First-principles data

formula	space group	system	theory	result
tetragonal Ti₄RuCoCu₂	P4mm, tetragonal	(110) surface plane, 4.3 Å slab	GGA-PBEsol	density of states within about 0.2 eV of the Fermi level 1.142 states/eV per atom; largest spin moment on one atom 0.000 μB
Mg2LaSi2	P4/mmm	Zn substituting for Si, 1 in 16	r²SCAN+SOC	density of states within about 0.4 eV of the Fermi level 0.319 states/eV per atom
tetragonal CaSO₄	I4₁/a, tetragonal	-	DFT-LDA	calculated widest gap near the Fermi level 5.992 eV; calculated gap between filled and empty levels 5.992 eV
rhombohedral Zn₂In₂S₅	R3m, rhombohedral	nanosheet, 2-layer slab	PBEsol+D3(BJ)	cleavage energy 1.1 J/m2